Simulation summary

formula	space group	case	functional	net magnetic moment [μB per atom]
Ti-Au compound Ti₃Au₅	P4/mmm	-	AM05	0.0
Y-Fe-Al compound Y₂Fe₃Al	P6₃/mmc	(101̄0) surface, thickness t = 8.9 Å	r²SCAN	1.1
molybdenum palladium selenide (Mo₃PdSe₈)	R3̄	-	r2SCAN+SOC	0.3
USiS	P4/nmm	-	GGA-PBEsol	0.6